{"compound": "θ-Al2O3", "space_group": "C2/m", "system": "(100) surface, 17.4 Å film", "method": "PBE+D3", "γ_surf [J/m^2]": 0.93, "measured": "Al2O3 (phase not stated): mean surface energy = 0.905 J/m² (face)"}
{"compound": "Cd2Zn2Se3Te(010) surface", "space_group": "Cm, no. 8", "system": "10.5-Å-thick slab", "method": "PET-OMAD-S (machine-learned potential)", "γ_surf [J/m^2]": 0.24}
{"compound": "C14 ZrOs2(10-10) surface", "system": "4.5-Å-thick slab", "method": "PET-OMat-S (machine-learned potential)", "γ_surf [J/m^2]": 2.53}
{"compound": "AuTl2(101) surface", "space_group": "I4/mcm, no. 140", "system": "11.1-Å-thick slab", "method": "SevenNet-0 (machine-learned potential)", "γ_surf [J/m^2]": 0.20}
{"compound": "Pt2Ni3(100) surface", "space_group": "C2/m, no. 12", "system": "7.5-Å-thick slab", "method": "PET-OMat-S (machine-learned potential)", "γ_surf [J/m^2]": 2.40}
{"compound": "RbHg2(100) surface", "space_group": "Imma, no. 74", "system": "5.3-Å-thick slab", "method": "GGA-PBEsol", "γ_surf [J/m^2]": 0.26}
{"compound": "B2AsSb(11-20) surface", "space_group": "R3m, no. 160", "system": "3.6-Å-thick slab", "method": "GGA-PBE", "γ_surf [J/m^2]": 0.85}
{"compound": "MgC2", "space_group": "I4/mmm", "system": "(001) surface, 14.1 Å film", "method": "LDA", "remark": "doubtful: it includes the strain energy of another functional's geometry", "γ_surf [J/m^2]": 1.27}
{"compound": "IrPd", "space_group": "R-3m", "system": "(11-20) surface, 9.5 Å film", "method": "r²SCAN", "remark": "doubtful: it includes the strain energy of another functional's geometry", "γ_surf [J/m^2]": 2.38}
{"compound": "costibite CoSbS(100) surface", "system": "7.2-Å-thick slab", "method": "r²SCAN", "remark": "doubtful: it includes the strain energy of another functional's geometry", "γ_surf [J/m^2]": 1.24}
{"compound": "AgCuClBr(11-20) surface", "space_group": "P3m1, no. 156", "system": "6.0-Å-thick slab", "method": "GGA-PBEsol", "γ_surf [J/m^2]": 0.04}
{"compound": "Ga5P2As3(11-20) surface", "space_group": "R3m, no. 160", "system": "6.0-Å-thick slab", "method": "PBE+D3", "remark": "doubtful: it includes the strain energy of another functional's geometry", "γ_surf [J/m^2]": 0.88}